Calculations on tetragonal ScIrPdB<sub>2</sub> [I-4m2, tetragonal] (fixed ScIrCoB<sub>2</sub> cell) with r2SCAN yield a density of states within about 0.2 eV of the Fermi level of 0.282 states/eV per atom, a shear modulus (Hill average) of 164.8 GPa, a Young's modulus (Hill average) of 423.4 GPa, an elastic constant C11 of 511.7 GPa, an elastic constant C12 of 311.3 GPa and an elastic constant C13 of 203.2 GPa. With r2SCAN, we obtain for rhombohedral MnTiH<sub>6</sub> [R-3m, rhombohedral] a net moment of 0.29 μB per atom. Calculations on hexagonal DyCuPb [P6<sub>3</sub>mc, hexagonal] with r2SCAN yield a net moment of 1.63 μB per atom. Calculations on rhombohedral BeCd<sub>6</sub>S<sub>7</sub> [R3m, rhombohedral] with PET-OMat-S (machine-learned potential) yield a bulk modulus of 55 GPa. Calculations on orthorhombic SnSb<sub>3</sub> [Pmm2, orthorhombic] with HSE06 (remark: doubtful) yield a mean Fermi velocity of 7.797 10⁵ m/s. With SOGGA11, we obtain for trigonal Sr<sub>3</sub>MgFe<sub>2</sub>O<sub>9</sub> [P-3m1, trigonal] (-4.5% (0001) biaxial strain) a hole mass (harmonic mean over directions) of 1.264 m_e and a largest spin moment on one atom of 2.127 μB. Calculations on AgZnSeH [R-3m] with M06 yield a computed band gap of 2.77 eV. With HSE06, we obtain for tetragonal Hf<sub>5</sub>TaAg<sub>2</sub> [P-4m2, tetragonal] (uniaxial strain ∥ [001]: +1.2%) a density of states within about 0.2 eV of the Fermi level of 0.679 states/eV per atom, an energy relative to the unstrained cell of 1.924 meV/atom and a uniaxial stress, positive in tension of 2.512 GPa. With r2SCAN, we obtain for trigonal platinum ditelluride [P-3m1, trigonal] (-2% (0001) biaxial strain) a density of states within about 0.2 eV of the Fermi level of 0.342 states/eV per atom, a mean Fermi velocity of 4.655 10⁵ m/s, an energy relative to the unstrained cell of 9.014 meV/atom and a mean in-plane stress, positive in tension of -2.672 GPa. With r2SCAN, we obtain for hexagonal Ti<sub>2</sub>Cd [P6<sub>3</sub>/mmc, hexagonal] a transverse speed of sound in a polycrystal of 2.887 km/s and an elastic Debye temperature of 362.5 K. Calculations on triclinic C<sub>6</sub>H<sub>6</sub>N<sub>4</sub>O<sub>2</sub> [P-1, triclinic] with HISS (remark: doubtful) yield a mean electron mass of 2.31 electron masses. Calculations on rhombohedral lithium hexafluorostannate [R3, rhombohedral] with RPA@r2SCAN (remark: doubtful: it includes the strain energy of another functional's geometry) yield an energy of formation of -2.88 eV per atom. Calculations on orthorhombic Ni<sub>2</sub>Co<sub>3</sub>Ga [Cmmm, orthorhombic] with r2SCAN yield a density of states within about 0.2 eV of the Fermi level of 0.678 states/eV per atom, a spin polarisation near the Fermi level of -58.78 % and a largest spin moment on one atom of 1.887 μB. With r2SCAN, we obtain for cubic Au<sub>9</sub>In<sub>4</sub> [P-43m, cubic] (+3% (001) biaxial strain) a density of states within about 0.4 eV of the Fermi level of 0.257 states/eV per atom and an energy relative to the unstrained cell of 11.13 meV/atom. With LDA, we obtain for hexagonal Y<sub>3</sub>PdNiCuSi<sub>3</sub> [P-6, hexagonal] (+1.2% (0001) biaxial strain) a computed band gap of 0.00 eV. Calculations on rhombohedral Hf<sub>3</sub>V<sub>2</sub>C<sub>2</sub>N<sub>3</sub> [R3m, rhombohedral] with HSE06 yield a computed band gap of 0.00 eV. Calculations on trigonal HfZrSi<sub>2</sub>C<sub>4</sub> [P3m1, trigonal] with r2SCAN yield a volume of 13.2 Å³ per atom. Calculations on monoclinic C<sub>6</sub>H<sub>6</sub>INO [P2<sub>1</sub>, monoclinic] (under an applied pressure of 0.5 GPa) with HSE06+D3 yield a lattice constant a of 4.060 Å, a lattice constant b of 8.972 Å, a lattice constant c of 9.221 Å, a density of 2.324 g/cm³, a mean distance to the nearest neighbour of 1.191 Å and a shortest distance from C to its first shell of neighbours of 1.080 Å. Calculations on HfZrO2Se2 [Pmm2] (at 10 GPa) with GW (G0W0 from PBE) yield a computed band gap of 1.47 eV. With r2SCAN, we obtain for trigonal PdNiIn<sub>2</sub>Bi [P3m1, trigonal] (+2.25% equibiaxial strain in (10-10), other strain components zero) a mean distance to the nearest neighbour of 2.783 Å, a shortest distance from In to its first shell of neighbours of 2.749 Å and a longest distance from In to its first shell of neighbours of 3.337 Å. Calculations on C15 PuNi2 [Fd-3m] with PBEsol yield a net moment of 1.68 μB per atom. Calculations on trigonal In<sub>2</sub>Al<sub>4</sub>P<sub>3</sub>Sb<sub>3</sub> [P3m1, trigonal] with PET-MAD-S 1.6 (machine-learned potential) yield an energy of formation of -0.35 eV per atom. With SCAN+rVV10, we obtain for tetragonal Pb<sub>2</sub>CdH<sub>6</sub> [I4/mmm, tetragonal] an energy of formation of 0.45 eV per atom. With r2SCAN, we obtain for orthorhombic RhCu<sub>2</sub>Al<sub>4</sub> [Cmmm, orthorhombic] (+2% (001) biaxial strain) (remark: doubtful) an energy relative to the unstrained cell of 9.522 meV/atom.